Simulation summary

orthorhombic ordered Ga₀.₇₅Al₀.₂₅Sb (#38) / r2SCAN meta-GGA / ω_max(Γ) of the simulation cell 324.3 1/cm
monoclinic lithium hexafluoroniobate (#12) / DFT (PBEsol) / Hill-averaged shear modulus GH 12.41 GPa / modulus of elasticity (Hill average) 26.62 GPa / Poisson's ratio (Hill) 0.073 / polycrystalline longitudinal sound velocity 3.013 km/s / polycrystalline transverse sound velocity 2.046 km/s
cubic Cl1 Hg1 In1 (#216) / vdW-DF2 (remark: without LO-TO splitting) / highest-frequency Γ mode without LO–TO splitting 71 1/cm
monoclinic ordered Sn₀.₂Si₀.₇Ge₀.₁ (#8) / SCAN (remark: doubtful: it includes the strain energy of another functional's geometry) / E_f 0.1 eV atom⁻¹
tetragonal Cu2 Nb1 Ru1 (#123) / r2SCAN meta-GGA / ρ 9.785 g/cm3 / average nearest-neighbor distance ⟨dNN⟩ 2.571 Å / a-axis lattice constant 3.636 Å / c-axis length 4.121 Å / average distance from the Cu site to its 12 nearest neighbors 2.689 Å
orthorhombic Au1 Co2 Fe2 Ti1 (#44), biaxial ε∥ = -1%, (001) plane / CHGNet 0.3.0 (machine-learned potential) / cell volume per atom 13 Å³/atom
cubic Co4 Mg1 Zr1 (#216) / PBEsol+SOC / D(E) averaged from about 0.2 eV below to about 0.2 eV above EF 1.280 states/eV per atom / highest spin magnetic moment among all atomic sites 1.028 μB / magnitude of the largest atomic orbital magnetic moment 0.073 μB
monoclinic Mo2 S5 Se1 Sn1 (#8) / rVV10 / cell volume per atom 21 Å³/atom
hexagonal Cd1 Rb2 Sb2 Zn1 (#187) / HSE06 hybrid DFT / calculated minimum direct energy gap 0.501 eV / hole eff. mass (directional harmonic avg.) 0.127 m₀
orthorhombic Ga1 Ni2 Y2 (#71), biaxial ε∥ = -1.5%, (001) plane / DFT (PBEsol) / cell volume per atom 18 Å³/atom
monoclinic ordered Ge₀.₄Si₀.₆ (#8) / DFT (PBEsol) / softest optical mode frequency at q = 0 (negative if unstable) 76.93 1/cm
Ag2ZnGeS4 (I-42m) / DFT (PBEsol) / cell volume per atom 21 Å³/atom